r²SCAN predicts that spinel cadmium gallate has a bulk modulus K of 182 GPa. PET-MAD-S 1.6 (machine-learned potential) predicts that cubic ordered ZnTe0.75Se0.25 (space group P-43m) has a bulk modulus K of 49 GPa. LDA gives GeBi2Te4 (space group R3m) a bulk modulus K of 42 GPa. Stillinger-Weber (force field) predicts that Zn7CdS2Se2Te4 (space group Pm) has a bulk modulus K of 78 GPa. PBE gives cubic ordered GaSb0.25As0.75 (space group P-43m) a bulk modulus K of 55 GPa. PET-OMat-S+D3(BJ) (machine-learned potential) gives monoclinic ordered Ge1.5Si1.5N4 (space group Cc) a bulk modulus K of 193 GPa. PBEsol predicts that orthorhombic FeNiPdPt (space group Pmmm) has a bulk modulus K of 224 GPa. PBE predicts that cubic BaHf2O6Sr (space group Fm-3m) has a bulk modulus K of 161 GPa. PBE gives Pt2CuAl6 (space group P-3m1) a bulk modulus K of 114 GPa. SevenNet-l3i5 (machine-learned potential) gives monoclinic O4RhRu (space group P21/c) a bulk modulus K of 247 GPa. PBEsol gives Hf2SiGeO8 (space group Cmmm) a bulk modulus K of 243 GPa. LDA predicts that Rb2BiAsO6 (space group Fm-3m) has a bulk modulus K of 74 GPa.